Simulation summary

Within HSE06, Sn vacancy in half-Heusler ScAuSn (F-43m) is found to have a (0/+1) CTL above the VBM of 0.01 eV and a (0/+1) CTL below the CBM of 0.29 eV.
Holes in Ca$_{3}$CoScO$_{6}$ (R-3c, rhombohedral) was studied in HSE06+SOC, where its Seebeck coefficient (1e+18 cm⁻³ doping, 900 K) equals 823 μV K⁻¹, its Seebeck coefficient (1e+19 cm⁻³ doping, 900 K) equals 625 μV K⁻¹, its Seebeck coefficient (1e+20 cm⁻³ doping, 900 K) equals 428 μV K⁻¹ and its Seebeck coefficient (1e+21 cm⁻³ doping, 900 K) equals 239 μV K⁻¹.
Within r²SCAN+rVV10, P6322 CaTa4O11(10-12) on P63mc GaN(10-10) is found to have a work of interfacial separation of 1.20 J/m^2 and a dipole-induced potential shift at the interface of 0.07 eV.
Mg4Pd7Au (P-1) was studied in r²SCAN, where its electric field gradient (EFG) V$_{zz}$ at gold nuclei equals 13.6 ×10²¹ V/m², its η$_{Q}$(Au) equals 0.41, its absolute value of the nuclear quadrupole coupling constant of gold equals 180 MHz and its highest ν$_{NQR}$(Au) equals 92.7 MHz.
Within r²SCAN, NiPd$_{7}$ (Fm-3m, cubic) is found to have a free-carrier plasma frequency of 5.92 eV, an rms electron group velocity at E$_{F}$ of 4.07 ×10⁵ m/s, a ρ$_{0}$ × λ of 7.45 ×10⁻¹⁶ Ω m² and a spin polarization P of the electric current of 16 %.
C$_{34}$H$_{22}$N$_{2}$S$_{6}$ (P-1, triclinic) was studied in r²SCAN+rVV10 shifted to the HSE06 gap, where its refractive index at a wavelength of 589 nm equals 1.61.
Within r²SCAN, Y$_{2}$ScAl (P4mm, tetragonal) is found to have an absolute value of the nuclear quadrupole coupling constant of aluminum of 5.98 MHz and a highest ν$_{NQR}$(Al) of 1.79 MHz.
Within r²SCAN, Sr$_{2}$IrO$_{4}$ (I4$_{1}$/acd, tetragonal) is found to have an electric field gradient (EFG) V$_{zz}$ at iridium nuclei of 6.21 ×10²¹ V/m² and a η$_{Q}$(Ir) of 0.00.
Within r²SCAN+SOC, RhPt$_{9}$Cu$_{2}$ (P4/mmm, tetragonal) is found to have a m$_{orb}$(Rh) for M ∥ c of -0.008 Bohr magnetons and a local orbital moment on Rh for spin quantisation along the a axis of 0.011 Bohr magnetons.
Within r²SCAN, Fe$_{3}$NiIr$_{2}$ (Cmmm, orthorhombic) is found to have a η$_{Q}$(Ni) of 0.04, an electric field gradient (EFG) V$_{zz}$ at iridium nuclei of 7.62 ×10²¹ V/m² and a η$_{Q}$(Ir) of 0.09.
HfRhAs (Pnma, orthorhombic) was studied in r²SCAN, where its electric field gradient (EFG) V$_{zz}$ at rhodium nuclei equals 1.04 ×10²¹ V/m² and its η$_{Q}$(Rh) equals 0.11.
Within r²SCAN, PbBAsO$_{5}$ (P3$_{1}$, trigonal) (temperature: 300 K) is found to have a lattice component of thermal conductivity (κ$_{l}$) of 1.3 W/m-K, a lattice contribution to the thermal diffusivity of 0.60 mm²/s and an anharmonic linewidth/frequency (heat-capacity-weighted, %) of 4.0.
Within r²SCAN, Ba$_{6}$CuAu (P-31c, trigonal) is found to have an absolute value of the nuclear quadrupole coupling constant of copper of 3.43 MHz, a highest ν$_{NQR}$(Cu) of 1.71 MHz, an electric field gradient (EFG) V$_{zz}$ at gold nuclei of 2.28 ×10²¹ V/m², a η$_{Q}$(Au) of 0.00, an absolute value of the nuclear quadrupole coupling constant of gold of 30.1 MHz and a highest ν$_{NQR}$(Au) of 15.1 MHz.
Holes in Ge$_{4}$As$_{2}$Te$_{7}$ (R-3m, rhombohedral) was studied in r²SCAN+SOC (remark: The undoped crystal's own electrons and holes change the coefficient by 10 μV/K or more up to 10¹⁸ per cm³ at 300 K, up to 10¹⁹ at 600 K and up to 10²⁰ at 900 K, and the second set's often at heavier doping and lower temperature too. Those values hang on the gap, and on giving electrons and holes the same relaxation time. r2SCAN can close a real gap), where its maximum power factor divided by relaxation time at 300 K equals 24 ×10¹⁰ W/(m K² s), its maximum power factor divided by relaxation time at 600 K equals 51 ×10¹⁰ W/(m K² s) and its maximum power factor divided by relaxation time at 900 K equals 63 ×10¹⁰ W/(m K² s).
Within r²SCAN with HSE06 band edges, O-site C (CO) in Nb$_{2}$O$_{5}$ (P1, triclinic) (1a site at x = 0.44, y = 0.32, z = 0.56, growth conditions giving the lowest defect formation energy) is found to have an E$_{form}$ at the VBM (q = +2) of 2.96 eV, an E$_{form}$ at the VBM (q = +1) of 4.29 eV, an E$_{form}$ at the VBM (q = -1) of 7.01 eV and an E$_{form}$ at the VBM (q = -2) of 8.77 eV.
MgCr$_{4}$S$_{8}$ (R-3m, rhombohedral) was studied in r²SCAN+SOC, where its magneto-crystalline anisotropy energy density K$_{MCA}$ equals 0.15 MJ/m³, its magnetocrystalline anisotropy energy equals 0.054 meV per magnetic atom, its anisotropy field B$_{a}$ equals 0.75 T, its hardness parameter κ equals 0.87 and its upper bound on (BH)_max equals 48 kJ/m³.